Simulation summary

1. F1 Lu1 Se1 in P4/nmm: PBEsol (remark: doubtful) static dielectric constant ε_0 18.0